Calculated properties

Crystal	Space group	Functional	Result
Cs1 Ga9 Rb2	I-4m2, no. 119	HSE06 hybrid DFT	calculated bandgap 0.48 eV
Co2 Si7 Zr3	P2/m, no. 10	r2SCAN meta-GGA	spectral width of the hyperbolic regime 0.00 eV; avg. Im ε_inter for λ from 800 to 2500 nm 46